Ca2B2SiO7(100) (P-42_1m), 3.5 Å thick by GGA-PBEsol => electron affinity χ 1.77 eV
Sr4Pt2Cd6Al5Ga3 (Fmm2) by r²SCAN => formation energy -0.41 eV atom⁻¹
Ga3Al3N5Sb (P3m1) by rev-vdW-DF2 => formation energy -0.92 eV atom⁻¹
La3Rh2In3 (P31m) by GGA-PBEsol => density of states within about 0.4 eV of the Fermi energy 0.747 states/eV per atom
SrCaScAgTe4 (P2/m) by PET-OMAD-S (machine-learned potential) => Hill shear modulus 21.95 GPa, Hill Young's modulus EH 56.65 GPa, highest phonon frequency at q = 0 for the cell used in the calculation 226.1 cm⁻¹, polycrystalline Poisson's ratio ν (Hill average) 0.290, isotropic aggregate VP 3.640 km/s, transverse wave speed cT in a polycrystalline solid 1.978 km/s
TiNb2Ga4(101) (I4/mmm), 8.4 Å thick by r2SCAN+SOC => calculated E_gap 0.00 eV
BaCa3Pd (Pm-3m), neutral Ba vacancy, 40-atom cell by HSE => density of states within about 0.4 eV of the Fermi energy 0.742 states/eV per atom
Mg2NiO4 (Imma), gold-on-nickel substitution (AuNi), substitution level 1/8 by r2SCAN+rVV10 => total spin magnetic moment of the cell 1 Bohr magnetons, maximum local spin moment 0.513 Bohr magnetons